crystal	space group	system	functional	remark	result
(101) surface of α-cristobalite SiO2 with 4.9 Q³ silanols/nm²	-	band of the bend of OH bonded to Si (mixed with the Si-O stretch of OH bonded to Si; motion of the slab's own bonds; the higher in wavenumber of 2 such; 2 modes per cell) at the reacting site before the step O-SiMe3* + Sn(NMe2)4 → O-Sn(NMe2)3* + SiMe3(NMe2) (earlier: SiMe3(NMe2) binds at O-H and loses NMe2 as HNMe2), cell area 1.6 nm²	r2SCAN+rVV10	such values missed their lab check in r2SCAN+rVV10	mean harmonic wavenumber weighted by IR intensity 975 1/cm
wurtzite GaN	P63mc	P on N's site next to interstitial Be, charge +2, Cs symmetry, local vibrational mode: the 2nd highest of 6	RPBE at r2SCAN's lattice	may lie within the host's longitudinal optical band	harmonic frequency ω 772 1/cm
silicon (100)-(2×1) surface with one NH2 group and one hydrogen atom per dimer and the groups lined up on one side of the row	-	band of the scissor of NH2 bonded to Hf and Si (one mode per cell) at the reacting site after the step N-H* + Hf(NEtMe)4 → N-Hf(NEtMe)3* + HNEtMe, cell area 1.2 nm²	r2SCAN+rVV10	the product may have lower forms	harmonic frequency ω 1566 1/cm; harmonic frequency of the deuterated isotopologue (D replacing H) 1148 1/cm
monoclinic hafnia	-	Ba_Hf-S_O complex, charge +4, at a 3-fold site of O, C1 symmetry, local vibrational mode: the 3rd highest of 3, mainly a stretch of O-S	r2SCAN	its lab check passed, but had no case like this; may lie within the host's longitudinal optical band	harmonic frequency ω 840 1/cm; vibrational frequency in the harmonic approximation with the defect's sulfur-32 replaced by sulfur-34 833 1/cm
clean Mo(110) surface	-	band of the scissor of CH2 bonded to two Mo and O (one mode per cell) at the reacting site after the step OMe* → H2C=O* + H* (earlier: OMe is adsorbed alone), cell area 1.1 nm²	r2SCAN+rVV10	such values missed their lab check in r2SCAN+rVV10; the product may have lower forms	harmonic frequency ω 1409 1/cm; harmonic frequency of the deuterated isotopologue (D replacing H) 1039 1/cm
β-Si3N4(0001) with surface densities of 6.0 nm⁻² for NH2 and 6.0 nm⁻² for NH	-	band of the Si-N stretch of NH2 bonded to Hf and Si (one mode per cell) at the reacting site after the step N-H* + Hf(NMe2)4 → N-Hf(NMe2)3* + HNMe2, cell area 1.5 nm²	r2SCAN+rVV10	such values missed their lab check in r2SCAN+rVV10; the product may have lower forms	harmonic frequency ω 792 1/cm; harmonic frequency of the deuterated isotopologue (D replacing H) 770 1/cm
wurtzite AlN	P63mc	Y on Al's site next to interstitial H, charge +1, Cs symmetry, local vibrational mode: the 3rd highest of 4, a bend or wag of H across its bond to N	r2SCAN	-	harmonic frequency ω 960 1/cm
H-terminated Ge(100)-(2×1) (one H per dimer atom)	-	band of the symmetric C-H stretch of CH3 bonded to C (one mode per cell) at the reacting site after the step Ge-H* + Hf(NEtMe)4 → Ge-NEtMe* + HfH(NEtMe)3, cell area 1.3 nm²	PBEsol	the product may have lower forms	harmonic frequency ω 2950 1/cm